Simulation summary

| Compound | System | Functional | Remark | Energy of the unreacted molecule adjacent to the bond vs. the isolated molecule and guest-free glass [eV] |
|---|---|---|---|---|
| Hf₂Si₂O₅N₂ glass | reaction Hf-N + H2 → Hf-H + H-N of one molecule with one Hf-N bond, scission of a representative 2.46 Å bond, with 5 O and 3 N around the attacked hafnium and 1 Si and 3 Hf around the leaving nitrogen, whose other bonds lie 94°, 94° and 127° from it | rev-vdW-DF2 on r2SCAN+rVV10 geometries | not checked against measurements; a learned potential made the glass; the search is unsure in glasses with a metal | 1.04 |
| Zr₂Al₂O₇ glass | reaction Al-O + H2 → Al-H + H-O of one molecule with one Al-O bond, at one 1.86 Å bond chosen for a low-energy saddle point, where the Al under attack has 5 O neighbours and the leaving O has 2 Al and 2 Zr, its other bonds lying at 90°, 132° and 140° to this one | rev-vdW-DF2 on r2SCAN+rVV10 geometries | not checked against measurements; a learned potential made the glass; the search is unsure in glasses with a metal | 1.02 |
| porous carbon-doped oxide (SiCOH) with a methyl-to-silicon ratio of 2:3 (Si₂₇C₁₈O₄₅H₅₄ supercell) | reaction Si-CH3 + HBr → Si-Br + CH4 of one molecule with one Si-CH3 bond, scission of a representative 1.84 Å bond, with 3 O and 1 C around the attacked silicon and 3 H and 1 Si around the leaving carbon, whose other bonds lie 110°, 111° and 111° from it | r2SCAN+rVV10 | not checked against measurements; the glass is a bond-switching model | -0.38 |
| amorphous GeS2 | reaction Ge-S + NH3 → Ge-NH2 + H-S of one molecule with one Ge-S bond, at one 2.22 Å bond picked as typical, with the attacked Ge bonded to 4 S, and the leaving S to 2 Ge at an angle of 100° to the bond | PBE0-D3(BJ) on r2SCAN+rVV10 geometries | not checked against measurements; a learned potential made the glass; other bonds change too | -0.14 |